Compound; Symmetry; Theory; Result
La6Ge2SiTe3; C2/m; r²SCAN+rVV10; "ħω_p 0.93 eV; Fermi-surface rms average of vF 3.61 ×10⁵ m/s; ρ0λ product 221 ×10⁻¹⁶ Ω m²; minimum unscreened plasma frequency 0.79 eV; maximum Drude plasma frequency 1.00 eV; ρλ along the most favorable axis 197 ×10⁻¹⁶ Ω m²"
Mg4 Rh7 Sb6; Im-3m; r²SCAN; "ħω_p 2.44 eV; Fermi-surface rms average of vF 3.78 ×10⁵ m/s; ρ0λ product 34.0 ×10⁻¹⁶ Ω m²"
Cu2 Pd2 V1; C2/m; r²SCAN; "ħω_p 1.75 eV; Fermi-surface rms average of vF 2.20 ×10⁵ m/s; ρ0λ product 39.8 ×10⁻¹⁶ Ω m²; minimum unscreened plasma frequency 1.55 eV; maximum Drude plasma frequency 2.02 eV; ρλ along the most favorable axis 32.3 ×10⁻¹⁶ Ω m²"
TiCoNi; P-3m1; r²SCAN; "ħω_p 3.54 eV; Fermi-surface rms average of vF 3.14 ×10⁵ m/s; ρ0λ product 14.5 ×10⁻¹⁶ Ω m²; minimum unscreened plasma frequency 3.50 eV; maximum Drude plasma frequency 3.63 eV; ρλ along the most favorable axis 14.2 ×10⁻¹⁶ Ω m²"
Ta4Fe5Zn; P4/mmm; r²SCAN; "ħω_p 2.43 eV; Fermi-surface rms average of vF 2.55 ×10⁵ m/s; ρ0λ product 25.4 ×10⁻¹⁶ Ω m²; minimum unscreened plasma frequency 0.77 eV; maximum Drude plasma frequency 2.93 eV; ρλ along the most favorable axis 17.7 ×10⁻¹⁶ Ω m²"
Ag1 Te1; C2/m; r²SCAN+rVV10; "ħω_p 3.95 eV; Fermi-surface rms average of vF 6.96 ×10⁵ m/s; ρ0λ product 23.2 ×10⁻¹⁶ Ω m²; minimum unscreened plasma frequency 3.29 eV; maximum Drude plasma frequency 4.61 eV; ρλ along the most favorable axis 19.6 ×10⁻¹⁶ Ω m²"
SrSn2P2; R-3m; r²SCAN+rVV10; "ħω_p 0.36 eV; Fermi-surface rms average of vF 2.34 ×10⁵ m/s; ρ0λ product 969 ×10⁻¹⁶ Ω m²; minimum unscreened plasma frequency 0.29 eV; maximum Drude plasma frequency 0.39 eV; ρλ along the most favorable axis 862 ×10⁻¹⁶ Ω m²"
Al1 Au2 Mg6; Immm; r²SCAN; "ħω_p 4.09 eV; Fermi-surface rms average of vF 6.60 ×10⁵ m/s; ρ0λ product 21.0 ×10⁻¹⁶ Ω m²; minimum unscreened plasma frequency 3.29 eV; maximum Drude plasma frequency 4.55 eV; ρλ along the most favorable axis 18.0 ×10⁻¹⁶ Ω m²"
Al2 Au3 Sc1; P6_3/mmc; r²SCAN; "ħω_p 4.58 eV; Fermi-surface rms average of vF 7.35 ×10⁵ m/s; ρ0λ product 17.5 ×10⁻¹⁶ Ω m²; minimum unscreened plasma frequency 2.28 eV; maximum Drude plasma frequency 5.37 eV; ρλ along the most favorable axis 12.7 ×10⁻¹⁶ Ω m²"
Ca4PuH10; R-3m; r²SCAN; "ħω_p 0.67 eV; Fermi-surface rms average of vF 2.43 ×10⁵ m/s; ρ0λ product 272 ×10⁻¹⁶ Ω m²; minimum unscreened plasma frequency 0.36 eV; maximum Drude plasma frequency 0.78 eV; ρλ along the most favorable axis 207 ×10⁻¹⁶ Ω m²"
Y2MgAu3Ga4; P-4m2; r²SCAN; "ħω_p 5.01 eV; Fermi-surface rms average of vF 6.62 ×10⁵ m/s; ρ0λ product 14.0 ×10⁻¹⁶ Ω m²; minimum unscreened plasma frequency 4.08 eV; maximum Drude plasma frequency 5.41 eV; ρλ along the most favorable axis 12.3 ×10⁻¹⁶ Ω m²"
Sc2Al; I4/mmm; r²SCAN; "ħω_p 3.53 eV; Fermi-surface rms average of vF 3.28 ×10⁵ m/s; ρ0λ product 14.1 ×10⁻¹⁶ Ω m²; minimum unscreened plasma frequency 3.20 eV; maximum Drude plasma frequency 3.68 eV; ρλ along the most favorable axis 13.2 ×10⁻¹⁶ Ω m²"
Ga1 Y1 Zn1; P6_3/mmc; r²SCAN; "ħω_p 3.80 eV; Fermi-surface rms average of vF 5.47 ×10⁵ m/s; ρ0λ product 21.2 ×10⁻¹⁶ Ω m²; minimum unscreened plasma frequency 2.55 eV; maximum Drude plasma frequency 4.29 eV; ρλ along the most favorable axis 17.9 ×10⁻¹⁶ Ω m²"
Ag2 Br4 Rb1; P4_2/mmc; r²SCAN+rVV10; "ħω_p 1.91 eV; Fermi-surface rms average of vF 2.68 ×10⁵ m/s; ρ0λ product 36.6 ×10⁻¹⁶ Ω m²; minimum unscreened plasma frequency 0.05 eV; maximum Drude plasma frequency 2.34 eV; ρλ along the most favorable axis 24.4 ×10⁻¹⁶ Ω m²"
Mn1 Si1 Tb1; P4/nmm; r²SCAN; "ħω_p 1.03 eV; Fermi-surface rms average of vF 1.40 ×10⁵ m/s; ρ0λ product 70.3 ×10⁻¹⁶ Ω m²; minimum unscreened plasma frequency 0.96 eV; maximum Drude plasma frequency 1.16 eV; ρλ along the most favorable axis 57.4 ×10⁻¹⁶ Ω m²"
Sc2ZrRu3; P4/mmm; r²SCAN; "ħω_p 6.31 eV; Fermi-surface rms average of vF 7.32 ×10⁵ m/s; ρ0λ product 9.50 ×10⁻¹⁶ Ω m²; minimum unscreened plasma frequency 6.21 eV; maximum Drude plasma frequency 6.36 eV; ρλ along the most favorable axis 9.42 ×10⁻¹⁶ Ω m²"
La4 Y3; Immm; r²SCAN; "ħω_p 2.35 eV; Fermi-surface rms average of vF 2.67 ×10⁵ m/s; ρ0λ product 25.8 ×10⁻¹⁶ Ω m²; minimum unscreened plasma frequency 1.75 eV; maximum Drude plasma frequency 2.94 eV; ρλ along the most favorable axis 17.8 ×10⁻¹⁶ Ω m²"
Ag4 Ba3 Sr1; Pmm2; r²SCAN; "ħω_p 3.35 eV; Fermi-surface rms average of vF 4.62 ×10⁵ m/s; ρ0λ product 22.1 ×10⁻¹⁶ Ω m²; minimum unscreened plasma frequency 2.52 eV; maximum Drude plasma frequency 3.92 eV; ρλ along the most favorable axis 17.0 ×10⁻¹⁶ Ω m²"
Ru1 S4 Y6; Cmcm; r²SCAN; "ħω_p 2.17 eV; Fermi-surface rms average of vF 3.11 ×10⁵ m/s; ρ0λ product 35.8 ×10⁻¹⁶ Ω m²; minimum unscreened plasma frequency 1.64 eV; maximum Drude plasma frequency 2.62 eV; ρλ along the most favorable axis 26.0 ×10⁻¹⁶ Ω m²"
ScZn2; Imma; r²SCAN; "ħω_p 4.61 eV; Fermi-surface rms average of vF 5.33 ×10⁵ m/s; ρ0λ product 12.9 ×10⁻¹⁶ Ω m²; minimum unscreened plasma frequency 4.03 eV; maximum Drude plasma frequency 4.97 eV; ρλ along the most favorable axis 11.0 ×10⁻¹⁶ Ω m²"
Hf3 Ni2 Si4; C2/m; r²SCAN; "ħω_p 2.76 eV; Fermi-surface rms average of vF 3.69 ×10⁵ m/s; ρ0λ product 25.7 ×10⁻¹⁶ Ω m²; minimum unscreened plasma frequency 2.47 eV; maximum Drude plasma frequency 3.19 eV; ρλ along the most favorable axis 19.8 ×10⁻¹⁶ Ω m²"
Sc2 Te4 Zr1; C2/m; r²SCAN+rVV10; "ħω_p 1.48 eV; Fermi-surface rms average of vF 3.23 ×10⁵ m/s; ρ0λ product 74.6 ×10⁻¹⁶ Ω m²; minimum unscreened plasma frequency 1.41 eV; maximum Drude plasma frequency 1.58 eV; ρλ along the most favorable axis 67.2 ×10⁻¹⁶ Ω m²"
BaZn2AlSi; Imm2; r²SCAN; "ħω_p 3.91 eV; Fermi-surface rms average of vF 6.73 ×10⁵ m/s; ρ0λ product 23.8 ×10⁻¹⁶ Ω m²; minimum unscreened plasma frequency 2.08 eV; maximum Drude plasma frequency 4.68 eV; ρλ along the most favorable axis 16.6 ×10⁻¹⁶ Ω m²"
Al1 Ru1 W1; Cmcm; r²SCAN; "ħω_p 4.48 eV; Fermi-surface rms average of vF 5.32 ×10⁵ m/s; ρ0λ product 14.8 ×10⁻¹⁶ Ω m²; minimum unscreened plasma frequency 2.63 eV; maximum Drude plasma frequency 5.79 eV; ρλ along the most favorable axis 10.9 ×10⁻¹⁶ Ω m²"
Zr8C3Sb2N3; P-3m1; r²SCAN; "ħω_p 3.78 eV; Fermi-surface rms average of vF 4.42 ×10⁵ m/s; ρ0λ product 16.9 ×10⁻¹⁶ Ω m²; minimum unscreened plasma frequency 2.44 eV; maximum Drude plasma frequency 4.30 eV; ρλ along the most favorable axis 13.2 ×10⁻¹⁶ Ω m²"
Al3 Au5 Sr1; Cmcm; r²SCAN; "ħω_p 4.28 eV; Fermi-surface rms average of vF 6.32 ×10⁵ m/s; ρ0λ product 17.8 ×10⁻¹⁶ Ω m²; minimum unscreened plasma frequency 3.77 eV; maximum Drude plasma frequency 5.05 eV; ρλ along the most favorable axis 13.2 ×10⁻¹⁶ Ω m²"
Mo2 Si6 Ta1; C222; r²SCAN; "ħω_p 2.65 eV; Fermi-surface rms average of vF 3.87 ×10⁵ m/s; ρ0λ product 28.4 ×10⁻¹⁶ Ω m²; minimum unscreened plasma frequency 1.98 eV; maximum Drude plasma frequency 3.60 eV; ρλ along the most favorable axis 15.1 ×10⁻¹⁶ Ω m²"
C1 Sb1 Sc4 Si1; Cmcm; r²SCAN; "ħω_p 2.23 eV; Fermi-surface rms average of vF 2.34 ×10⁵ m/s; ρ0λ product 25.1 ×10⁻¹⁶ Ω m²; minimum unscreened plasma frequency 2.08 eV; maximum Drude plasma frequency 2.35 eV; ρλ along the most favorable axis 22.7 ×10⁻¹⁶ Ω m²"
Co1 Pd1 V6; Pm-3; r²SCAN; "ħω_p 2.89 eV; Fermi-surface rms average of vF 2.16 ×10⁵ m/s; ρ0λ product 14.8 ×10⁻¹⁶ Ω m²; degree of spin polarization of the current -33 %"
Ba2 Ca1 Sr2; Immm; r²SCAN; "ħω_p 1.28 eV; Fermi-surface rms average of vF 3.03 ×10⁵ m/s; ρ0λ product 99.0 ×10⁻¹⁶ Ω m²; minimum unscreened plasma frequency 1.03 eV; maximum Drude plasma frequency 1.44 eV; ρλ along the most favorable axis 80.5 ×10⁻¹⁶ Ω m²"
Ca2 Ge4 Ir1 Rh1; Amm2; r²SCAN; "ħω_p 4.39 eV; Fermi-surface rms average of vF 5.93 ×10⁵ m/s; ρ0λ product 16.1 ×10⁻¹⁶ Ω m²; minimum unscreened plasma frequency 3.54 eV; maximum Drude plasma frequency 5.43 eV; ρλ along the most favorable axis 11.1 ×10⁻¹⁶ Ω m²"
Ca2Sn3Bi3; P-62m; r²SCAN+rVV10; "ħω_p 3.09 eV; Fermi-surface rms average of vF 5.55 ×10⁵ m/s; ρ0λ product 30.6 ×10⁻¹⁶ Ω m²; minimum unscreened plasma frequency 2.66 eV; maximum Drude plasma frequency 3.82 eV; ρλ along the most favorable axis 20.8 ×10⁻¹⁶ Ω m²"